gas-phase reaction Mo(C2H4)(CO)5 → Mo(C2H4)(CO)4 + CO by CCSD(T)//PBE0-D3(BJ) -> enthalpy of bond dissociation at 298 K 141.3 kJ mol⁻¹
diamond cubic Si in Fd3̄m, As_Si-As_Si pair, energetically preferred configuration in each charge state by DD-r2SCAN (remark: the pair may not be bound) -> trace of the relaxation volume tensor for q = +1, E_F at the VBM 6.2 Å^3, relaxation volume for q = +1, E_F at the CBM 3.5 Å^3, strain derivative of the defect formation energy, dE_f/dε, for biaxial tension in the (001) plane, q = +1, E_F at the VBM -49 meV/%, dE_f/dε for uniaxial stress ∥ [110] (ε > 0 in tension, q = +1, E_F = E_VBM, min. over orientations) -55 meV/%, max. dE_f/dε over orientations (uniaxial stress ∥ [110], tensile ε > 0, q = +1, E_F = E_VBM) 10 meV/%
SiF4 adsorbed on Mo(111) by detailed balance with unit sticking on r2SCAN+rVV10//rev-vdW-DF2 (remark: the same calculation in rev-vdW-DF2 missed its lab check on binding energies) -> log10 k_des (s⁻¹) at 200 °C 10.1, log10 k_des (s⁻¹) at 300 °C 10.8, log10 k_des (s⁻¹) at 400 °C 11.2
O₂Si, O PKA, alpha-quartz lattice, 180-atom simulation box at 0 K, single 22.6 eV recoil event along [-0.02 0.02 0.01 -1] from a site 2-fold coordinated by Si, 43° off head-on with a bonded neighbor, Si atom 1.2 Å along and 1.1 Å off the launch line by r2SCAN molecular dynamics -> recoil atom kinetic energy after 313.57 fs 0.28 eV